* NpOSe (space group P4/nmm, #129), Cl on the Se site (Cl_Se), site fraction 1/8: LDA+U total spin magnetic moment of the cell 25.19 μ_B, largest on-site spin moment 3.062 μ_B
* B₄PAs₂Sb (space group Cm, #8), neutral P antisite on the Sb site (P_Sb), relative to the pure elements, supercell of 48 atoms: r²SCAN defect formation enthalpy ΔH_f -1.68 eV
* CsCl-type cobalt monosilicide (space group Pm3̄m, #221): PBEsol length of lattice vector a 2.755 angstrom
* ordered ScSe₀.₂₅S₀.₇₅ (space group Cmmm, #65): HSE06 electronic density of states near the Fermi level (within about 0.4 eV) 0.370 states/eV per atom
* ScCuSnS3 (space group Cmc21), (110) surface, 10.8 Å film: PBEsol surface formation energy 0.51 J m⁻²
* InPb₂I₅ (space group Fmmm, #69), neutral I antisite on the Pb site (I_Pb) (site 2 of 2), 32-atom host supercell: MS0 (remark: doubtful) calculated largest E_g near the Fermi energy 0.906 eV
* ScGeTe₄ (space group Cmc2₁, #36), 2D sheet, 2 monolayers: SOGGA electronic density of states near the Fermi level (within about 0.2 eV) 0.395 states/eV per atom
* Ba₂SrV₂O₈ (space group R3̄m, #166): HSE06 calculated largest E_g near the Fermi energy 5.333 eV, calculated energy gap between occupied and unoccupied states 5.333 eV
* Ni₄Zn (space group I4/m, #87), (100) face, 8.3 Å slab: HSE06 (remark: doubtful: it includes the strain energy of another functional's geometry) surface formation energy 1.50 J m⁻²
* YPd₆Sb₄ (space group P6̄m2, #187), P on the Sb site (P_Sb) (6-fold site), site fraction 1/12: PBEsol electronic density of states near the Fermi level (within about 0.4 eV) 0.442 states/eV per atom
* VCuZn₆ (space group P4/mmm, #123): PBEsol+DMFT largest long-lived d-shell local moment in the paramagnetic state 1.455 μ_B, largest unscreened (instantaneous) d-shell local moment 2.441 μ_B
* FeCu₈ (space group I4/mmm, #139), (001) face, 7.1 Å slab: vdW-DF2 (remark: not the ground state) electronic density of states near the Fermi level (within about 0.2 eV) 0.605 states/eV per atom, spin polarization ratio near the Fermi energy -40.11 %, largest on-site spin moment 2.877 μ_B
* stannite-type copper zinc tin selenide, Si on the Se site (Si_Se), site fraction 1/16: PBEsol energy of substitution 2.05 eV
* TlGaF6 (space group R-3), Zn substituting for Ga, 1 in 4: PBEsol energy of substitution 4.15 eV
* SrTcO₃ (space group C2/m, #12), (110) face, 10.4 Å slab: vdW-DF3-opt1 E_vac − E_CBM 3.26 eV
* NiSbTe (space group P2₁3, #198), (110) face, 8.9 Å slab: LDA electronic density of states near the Fermi level (within about 0.2 eV) 0.488 states/eV per atom